r2SCAN gives Ti3Cu4 (I4/mmm) a nearest neighbours (Cu–Cu) of 2.54 Å and a nearest neighbours (Ti–Cu) of 2.61 Å.

r2SCAN predicts that AlMgLa3 (Cmcm) has a nearest neighbours (La–Al) of 3.34 Å and a nearest neighbours (La–Mg) of 3.35 Å.

r²SCAN+U gives cobalt nickel pyrophosphate (NiCoP2O7) (C2) a nearest neighbours (P–O) of 1.52 Å, a nearest neighbours (Ni–O) of 2.05 Å and a nearest neighbours (Co–O) of 2.06 Å.

r2SCAN gives ULi2NaSe4 (I4/mmm) a nearest neighbours (U–Se) of 2.64 Å, a nearest neighbours (Li–Se) of 2.83 Å and a nearest neighbours (Na–Se) of 2.84 Å.

r2SCAN gives NiErP (P63/mmc) a nearest neighbours (Ni–P) of 2.23 Å, a nearest neighbours (Er–Ni) of 2.88 Å and a nearest neighbours (Er–P) of 2.90 Å.

r2SCAN predicts that Nb6PdSn (Cmmm) has a nearest neighbours (Nb–Pd) of 2.80 Å, a nearest neighbours (Nb–Nb) of 2.84 Å and a nearest neighbours (Nb–Sn) of 2.86 Å.

r²SCAN+rVV10 predicts that Bi2Ba4O (I4mm) has a nearest neighbours (Ba–O) of 2.65 Å and a nearest neighbours (Ba–Bi) of 3.45 Å.

r2SCAN predicts that Mg8Ag6Al (R-3) has a nearest neighbours (Ag–Al) of 2.69 Å and a nearest neighbours (Mg–Ag) of 2.78 Å.

r2SCAN predicts that Ru6CrSc5 (Immm) has a nearest neighbours (Cr–Ru) of 2.65 Å and a nearest neighbours (Sc–Ru) of 2.67 Å.

r2SCAN predicts that ZnNi4Mg2Ge3 (P-4m2) has a nearest neighbours (Ni–Ge) of 2.27 Å, a nearest neighbours (Ni–Zn) of 2.42 Å and a nearest neighbours (Mg–Ni) of 2.82 Å.

r2SCAN gives Pt6Pd5Ta (Immm) a nearest neighbours (Pd–Pt) of 2.74 Å, a nearest neighbours (Ta–Pt) of 2.74 Å and a nearest neighbours (Pd–Pd) of 2.75 Å.

r2SCAN predicts that ScPdAs (Pnma) has a nearest neighbours (Pd–As) of 2.52 Å and a nearest neighbours (Sc–As) of 2.75 Å.

r2SCAN predicts that TiNp3Li4S8 (R-3m) has a nearest neighbours (Ti–S) of 2.60 Å, a nearest neighbours (Li–S) of 2.69 Å and a nearest neighbours (Np–S) of 2.76 Å.

r²SCAN+rVV10 gives CaSrLi2Sb2 (P-3m1) a nearest neighbours (Li–Sb) of 2.76 Å, a nearest neighbours (Li–Ca) of 3.15 Å and a nearest neighbours (Sr–Sb) of 3.47 Å.

r2SCAN predicts that IrAgIn4 (I4/mcm) has a nearest neighbours (Ir–In) of 2.82 Å and a nearest neighbours (Ir–Ag) of 2.85 Å.

r2SCAN gives Ag4CuPd5 (P4/mmm) a nearest neighbours (Pd–Cu) of 2.60 Å, a nearest neighbours (Ag–Ag) of 2.82 Å and a nearest neighbours (Pd–Pd) of 2.82 Å.

r2SCAN gives Y6C2Se3S (C2/m) a nearest neighbours (Y–C) of 2.46 Å, a nearest neighbours (Y–S) of 2.74 Å and a nearest neighbours (Y–Se) of 2.82 Å.

r²SCAN+rVV10 predicts that Hg2Sb3Br (C2/c) has a nearest neighbours (Hg–Sb) of 2.70 Å and a nearest neighbours (Hg–Br) of 3.05 Å.

r²SCAN+U predicts that MoAl2Ba3O8 (P-3m1) has a nearest neighbours (Al–O) of 1.70 Å, a nearest neighbours (Mo–O) of 2.05 Å and a nearest neighbours (Ba–O) of 2.43 Å.

r2SCAN gives erbium pyrosilicate (Er2Si2O7) (P21/c) a nearest neighbours (Si–O) of 1.62 Å and a nearest neighbours (Er–O) of 2.22 Å.

r2SCAN gives Zr2O (P42/mnm) a nearest neighbours (Zr–O) of 2.21 Å.

r²SCAN+U predicts that CaNiO(AsO4) (P212121) has a nearest neighbours (As–O) of 1.68 Å, a nearest neighbours (Ni–O) of 1.83 Å and a nearest neighbours (Ca–O) of 2.29 Å.

r2SCAN predicts that Al4Zn3Ba2Si (P-4m2) has a nearest neighbours (Al–Si) of 2.63 Å, a nearest neighbours (Zn–Al) of 2.63 Å and a nearest neighbours (Ba–Al) of 3.42 Å.

r²SCAN+rVV10 gives U3Ag2S8 (C2/m) a nearest neighbours (Ag–S) of 2.58 Å and a nearest neighbours (U–S) of 2.58 Å.

r2SCAN predicts that Ga8Eu3 (Immm) has a nearest neighbours (Ga–Ga) of 2.45 Å and a nearest neighbours (Eu–Ga) of 3.27 Å.

r2SCAN gives ZnTi2O10P2 (Fdd2) a nearest neighbours (P–O) of 1.50 Å, a nearest neighbours (Ti–O) of 1.78 Å and a nearest neighbours (Zn–O) of 1.93 Å.

r2SCAN gives AlGaMo (P-1) a nearest neighbours (Ga–Ga) of 2.57 Å, a nearest neighbours (Mo–Mo) of 2.63 Å and a nearest neighbours (Mo–Al) of 2.65 Å.

r2SCAN gives Na5YW4O16 (I41/a) a nearest neighbours (W–O) of 1.76 Å, a nearest neighbours (Na–O) of 2.29 Å and a nearest neighbours (Y–O) of 2.36 Å.

r²SCAN+rVV10 predicts that PaIn2Br6 (P21/c) has a nearest neighbours (Pa–Br) of 2.80 Å and a nearest neighbours (In–Br) of 3.27 Å.

r2SCAN predicts that GaAgScLa (F-43m) has a nearest neighbours (La–Ag) of 3.14 Å and a nearest neighbours (Sc–Ga) of 3.14 Å.

r2SCAN predicts that CuAg8F6 (P-1) has a nearest neighbours (Cu–F) of 1.91 Å and a nearest neighbours (Ag–F) of 2.34 Å.

r²SCAN+rVV10 predicts that PtUSe4 (P2/m) has a nearest neighbours (Pt–Se) of 2.58 Å and a nearest neighbours (U–Se) of 2.75 Å.